Li4Au2CdSn (R3m, No. 160) / MACE-MPA-0 (machine-learned potential) (remark: without LO-TO splitting) / highest phonon wavenumber at q = 0 (without LO–TO splitting): 339 cm⁻¹
ordered Hf0.2Zr0.8Se2 (R-3m, No. 166) / MACE-MPA-0 (machine-learned potential) (remark: without LO-TO splitting) / highest phonon wavenumber at q = 0 (without LO–TO splitting): 158 cm⁻¹